| Formula | Space group | Case | Method | Remark | Result | lab value |
|---|---|---|---|---|---|---|
| Mg₂LaZn₂ | - | slab cut parallel to the (100) plane, roughly 9 angstroms thick, using the ordered phase's crystallographic axes | HSE06 hybrid DFT | - | theoretical band-gap energy 0.00 eV | - |
| 4H-Ag | P63/mmc | Bi substituting for Ag (site 1 of 2), 1 in 48 | HSE06 hybrid DFT | doubtful: it includes the strain energy of another functional's geometry | substitution energy 0.20 eV | - |
| Rh4Co | C2/m | - | SevenNet-l3i5 (machine-learned potential) | - | formation energy 0.04 eV per atom | - |
| Mg₇Au | Fm3̄m, cubic | calcium-on-magnesium substitution (Ca_Mg) (next to 12 Mg), sublattice concentration 1/56 | r2SCAN meta-GGA | - | lattice parameter a 8.755 Å; mean distance between the dopant and its 12 nearest neighbours 3.175 Å; volume change per atom 1.354 % | - |
| Pb₅S₄Se | I4/m, tetragonal | - | DFT (PBEsol) | - | bulk modulus 59 GPa | - |
| BeZn4S3Te2 | R3m | Ag substituting for Zn (site 3 of 4), 25% Ag | r2SCAN+D4 | doubtful | net spin magnetization integrated over the cell 0.347 Bohr magnetons; maximum site-projected spin moment 0.179 Bohr magnetons | - |
| LaCN₂F | - | slab cut parallel to the (110) plane, film thickness ~13 Å, plane indexed on the ordered lattice, Cl replacing the outermost F atoms | vdW-DF3-opt2 | - | electron affinity (EA) 3.53 eV | - |
| Cu₃TaS₃Te | R3m, rhombohedral | neutral native tantalum interstitial (Taᵢ), supercell size: 32 atoms | DFT (PBEsol) | - | net spin magnetization integrated over the cell 0.999 Bohr magnetons; maximum site-projected spin moment 0.251 Bohr magnetons | - |
| InBr₂ | Pnna, orthorhombic | lead-on-indium substitution (Pb_In) (4-fold site), sublattice concentration 1/16 | r2SCAN meta-GGA | - | mean distance between the dopant and its 4 nearest neighbours 2.923 Å; volume change per atom -0.433 % | - |
| MgCd₂Hf₃N₆ | P31m, trigonal | - | DFT (PBEsol) | - | electron band mass 0.28 m0 | - |
| Ca₂AuN(110) surface | Cmcm, orthorhombic | 6.8 Å slab | DFT-LDA | doubtful: the gap is so narrow that the bands may be crossed or inverted | theoretical band-gap energy 0.11 eV | - |
| BaHOBr | Pnma | (010) surface, 6.5 Å film | DFT (PBEsol) | - | electron affinity (EA) 1.60 eV | - |
| Al₂B₄N₅P | R3, rhombohedral | two-dimensional (2D) nanosheet, 2-layer stack | HSE12s | - | theoretical band-gap energy 2.08 eV | - |
| CsK₃Te₂Cl₈I₄ | P4̄m2, tetragonal | - | r2SCAN meta-GGA | - | electron band mass 0.46 m0 | - |
| Cd4ZnS4Te | Imm2 | neutral S vacancy (site 4 of 4), 30-atom cell, from the pure elements | MACE-MPA-0+D3(BJ) (machine-learned potential) | - | defect formation energy 3.00 eV | - |
| LaRuIn₄ | - | slab cut parallel to the (001) plane, film thickness ~15 Å, plane indexed on the ordered lattice, Sn replacing the outermost In atoms | DFT (PBEsol) | - | work function φ 3.33 eV | - |
| FeCoPt₄Ni₄ | P4mm, tetragonal | - | DFT (PBEsol) | - | formation energy -0.07 eV per atom | - |
| BaPdInSn₂ | - | slab cut parallel to the (100) plane, film thickness ~10 Å, plane indexed on the ordered lattice, Ga replacing the outermost In atoms | HSE12s+SOC | - | work function φ 3.66 eV | - |
| Zr₃W₃Al₂C₄ | P3m1, trigonal | neutral aluminum vacancy (V_Al) (next to 6 Al, 3 W and 3 Zr), supercell size: 48 atoms | DFT (PBEsol) | - | D(E) averaged from about 0.4 eV below to about 0.4 eV above E_F 0.497 states/eV per atom | - |
| Mo₄Rh₅Zn(110) surface | P4/mmm, tetragonal | 3.9 Å slab | HSEsol | - | work function φ 4.58 eV | - |
| W₂S₂SeTe | Cm, monoclinic | two-dimensional (2D) nanosheet, 2-layer stack | r2SCAN+D3(BJ) | - | direction-averaged hole mass m_h (harmonic mean) 1.786 m0 | - |
| Au₅Ag(101̄0) surface | P6̄2m, hexagonal | 4.3 Å slab | r2SCAN+SOC | - | D(E) averaged from about 0.2 eV below to about 0.2 eV above E_F 0.247 states/eV per atom | - |
| Pt₂Pd₃Zn₂ | - | slab cut parallel to the (100) plane, roughly 13 angstroms thick, using the ordered phase's crystallographic axes | DFT (PBEsol) | doubtful: the average over energy may be far from the value at the Fermi level itself, and can even change the other way | D(E) averaged from about 0.2 eV below to about 0.2 eV above E_F 0.806 states/eV per atom | - |
| Hf₄BN₃ | Pm3̄m, cubic | neutral nitrogen vacancy (V_N), supercell size: 32 atoms | HSE12s | - | D(E) averaged from about 0.4 eV below to about 0.4 eV above E_F 0.228 states/eV per atom | - |
| Cr | Im-3m | (311) surface, 4.7 Å film | r2SCAN meta-GGA | doubtful | specific surface energy 2.15 J/m^2 | Cr (Im-3m): mean surface energy = 2.3 J/m² (solid-vapor, at the melting point) |
| BaScAu(100) surface | P4/nmm, tetragonal | 12.0 Å slab | BEEF-vdW | - | D(E) averaged from about 0.2 eV below to about 0.2 eV above E_F 1.547 states/eV per atom | - |
| Na₂LiRhH₆ | P3̄m1, trigonal | calcium-on-sodium substitution (Ca_Na), sublattice concentration 1/6 | DD-r2SCANH | doubtful | net spin magnetization integrated over the cell 0.250 Bohr magnetons; maximum site-projected spin moment 0.026 Bohr magnetons | - |
| Hf9Zr3N5F | P1 | far pair | r2SCAN+D3(BJ)-ATM | - | D(E) averaged from about 0.4 eV below to about 0.4 eV above E_F 0.523 states/eV per atom | - |
| La₄Zn₄Si₃Ge | C2, monoclinic | - | DFT (PBEsol) | - | average volume per atom 21.7 Å³ per atom | - |
| AsS₂ | P2₁, monoclinic | - | r2SCAN meta-GGA | doubtful: it includes the strain energy of another functional's geometry | formation energy -0.13 eV per atom | - |
| Ge₁₃Si | R3, rhombohedral | tin-on-germanium substitution (Sn_Ge) (site 5 of 5), sublattice concentration 1/52 | DD-r2SCANH | - | theoretical maximum gap around the Fermi energy 0.720 eV; theoretical energy of the lowest unoccupied state relative to the highest occupied state 0.720 eV | - |
| Mg₄Zn₃O₇ | I4/mmm, tetragonal | - | DFT (PBEsol) | - | elastic constant C13 119.9 GPa; elastic constant C33 273.0 GPa; elastic constant C44 112.5 GPa; Voigt-Reuss-Hill Poisson ratio ν_VRH 0.259 | - |